DFT (PBE) gives a neutral Cu interstitial in Ga2S2Te [I41md] (30-atom cell, from the pure elements) (remark: doubtful: it includes the strain energy of another functional's geometry) a formation enthalpy of 1.74 eV.

r2SCAN meta-GGA gives a two-dimensional crystal of AlIn3Se4 (remark: doubtful) a valence band maximum below the vacuum level of 5.65 eV.

PET-OMAD-S (machine-learned potential) predicts that KNa3In4Te8 [P422] has a B0 of 21 GPa.

DFT (PBEsol) predicts that P substituting for S in a sheet of MoS2 (4.17% P) (remark: doubtful) has a valence band maximum below the vacuum level of 5.87 eV.

DFT (PBE) gives tetragonal SnSi2Ge3 [I-4m2] a cell volume per atom of 24.4 A^3/atom.

DFT (PBE) gives the (101) surface of LaRu2P2 [I4/mmm] (3.8 Å film) a γ_surf of 1.49 J/m^2.

r2SCAN+rVV10 predicts that copper substituting for silicon (Cu(Si)) in tetragonal HfCoNiSi2 [I-4m2] (1-in-10 replacement) has a density of electronic states g(E) within roughly 0.4 eV on either side of the Fermi level of 0.484 states/eV per atom, a DOS spin polarization near EF of 10.40 % and a largest atomic spin magnetic moment of 0.843 Bohr magnetons.

DFT (PBEsol) predicts that monoclinic Y2ScInAl8N12 [Cm] has an electron effective mass m* of 0.36 m_e.

DFT-LDA gives neutral antisite antimony on the tellurium sublattice (Sb(Te)) (site 1 of 5) in triclinic Sb4SeTe5 [P1] (30-atom cell, chemical potentials of the pure elements) (remark: doubtful: it includes the strain energy of another functional's geometry) a formation enthalpy of 0.41 eV.

HSE06 hybrid DFT gives antifluorite K2O [Fm-3m] a calculated bandgap of 3.17 eV.

DFT (PBEsol) gives P substituting for Se in Bi2Se [I41/amd] (1 in 8) a lattice parameter a of 8.154 Å, a lattice constant c of 5.595 Å, a ⟨d⟩ from the doped site to its 4 NNs of 2.732 Å and a lattice volume change on a per-atom basis of -0.860 %.

AM05 predicts that Cd substituting for In in InGaAlSb3 [P3m1] (under +1% of biaxial strain in the (0001) plane (on the ordered crystal's own axes), 1 in 4) (remark: doubtful: it includes the strain energy of another functional's geometry) has a substitution energy E_sub of 0.67 eV.